When the reaction Si2H6* → 2 SiH3* on Rh(111) precovered with 2.5 Me-amd per nm² (1.57 nm² cell, Me-amd: N,N'-dimethylacetamidinate) is calculated with r²SCAN+rVV10//rev-vdW-DF2 (remark: the same calculation in rev-vdW-DF2 missed its lab check on clean surfaces' barriers; a bond is so stretched that an adsorbate may be little more than its pieces; the path may rise further; only an estimate, as no saddle converged; the slab's lower magnetic state isn't used; further bonds break past the saddle), the E_a,rev (from separately adsorbed products) is 5.27 eV.
When H₂* → 2 H* on Ir(211) with 2.2 nm⁻² of preadsorbed hexafluoroacetylacetonate (1.82 nm² cell, hfac: hexafluoroacetylacetonate) is calculated with optB88-vdW//rev-vdW-DF2 (remark: the same calculation in rev-vdW-DF2 missed its lab check on clean surfaces' barriers; the saddle is mainly another motion than the bond's breaking), the E_a,rev (from separately adsorbed products) is 0.81 eV.